{"formula": "Cr2InK2S8V", "sg": "No. 12", "case": "(001) surface plane, slab: large", "xc": "r²SCAN", "r²SCAN adsorption energy of H [eV]": -0.27, "E_ads of OH (r2SCAN) [eV]": 0.68, "ΔE(H*) − ΔE(OH*) computed with r2SCAN [eV]": -0.95}
{"formula": "Cd4Ge2Li2Mg11Te18", "sg": "No. 21", "case": "(110) surface plane", "xc": "r²SCAN", "surface energy γ [J/m^2]": 0.3}
{"formula": "C4Hf2Sc3Ti", "sg": "No. 12", "xc": "r²SCAN", "B0 [GPa]": 124}
{"formula": "Li2PbZn3O6", "sg": "P31m", "case": "(10-10) surface", "xc": "r2SCAN+rVV10", "ionisation potential from a semi-local functional [eV]": 6.25, "electron affinity (semilocal DFT) [eV]": 5.31}
{"formula": "beta-WB", "sg": "Cmcm", "case": "(150) surface", "xc": "PBEsol", "work function Φ [eV]": 4.8}
{"formula": "AgCdBr3", "sg": "R-3", "case": "(01-15) surface", "xc": "r²SCAN", "remark": "perhaps lowered by a distortion", "surface energy γ [J/m^2]": 0.1}
{"formula": "TeV7", "sg": "No. 210", "xc": "r²SCAN", "calculated band gap Eg [eV]": 0.0}
{"formula": "B3O6Ti", "sg": "No. 12", "xc": "r²SCAN", "elongation of the crystal's equilibrium form": 1.01, "equilibrium crystal shape (ECS) flatness": 1.79, "area-weighted mean surface energy from the Wulff construction [J/m^2]": 0.71, "energy of formation for a particle 5 nanometres in size [eV/atom]": -2.596}
{"formula": "K5As4", "sg": "C2/m", "xc": "PBEsol", "B0 [GPa]": 19}
{"formula": "TlCu2Se2", "sg": "I4/mmm", "case": "neutral Se vacancy", "xc": "r²SCAN", "change in net magnetic moment per vacancy [μ_B]": 0.00}
{"formula": "BaIr2Mg2", "sg": "No. 129", "xc": "r2SCAN+rVV10", "enthalpy of formation [eV/atom]": -0.2}
{"formula": "AsCoTi", "sg": "No. 189", "xc": "r²SCAN", "B0 [GPa]": 180}
{"formula": "Cd2F2O", "sg": "No. 164", "xc": "HSE06+D3", "mean atomic volume [Å3/atom]": 13}
{"formula": "ThSi2-type barium digermanide", "xc": "r²SCAN", "B0 [GPa]": 44}
{"formula": "ThAu2TlAl", "sg": "P4/nmm", "xc": "r²SCAN", "enthalpy of formation [eV/atom]": -0.6}
{"formula": "AsBrSe", "sg": "No. 14", "xc": "r2SCAN+rVV10", "D_calc [g/cm^3]": 4.41, "energy above the lowest-energy combination of other phases [meV/atom]": 34, "cohesive energy [eV/atom]": 2.68}
{"formula": "La2MgO4", "sg": "Cmce", "xc": "r²SCAN", "enthalpy of formation [eV/atom]": -3.4}
{"formula": "Ga3PtRu", "sg": "No. 107", "case": "(112) surface plane", "xc": "r²SCAN", "surface energy γ [J/m^2]": 1.2}
{"formula": "Sc4ZrC3SbHF", "sg": "No. 186", "xc": "r²SCAN", "calculated band gap Eg [eV]": 0.0}
{"formula": "Ni4Pt2W3", "sg": "No. 71", "xc": "r²SCAN", "enthalpy of formation [eV/atom]": -0.1}
{"formula": "AlC2NSi2", "sg": "No. 36", "xc": "a fit to the RPA's screening (on r2SCAN's bands)", "reciprocal screening length [Å⁻¹]": 1.42}
{"formula": "thallium(I) orthovanadate", "sg": "No. 44", "xc": "r2SCAN+rVV10", "enthalpy of formation [eV/atom]": -1.7}
{"formula": "Al16O32PbZn7", "sg": "No. 215", "xc": "r²SCAN", "B0 [GPa]": 205}
{"formula": "HfMo7N12", "sg": "No. 8", "xc": "r²SCAN", "enthalpy of formation [eV/atom]": -0.6}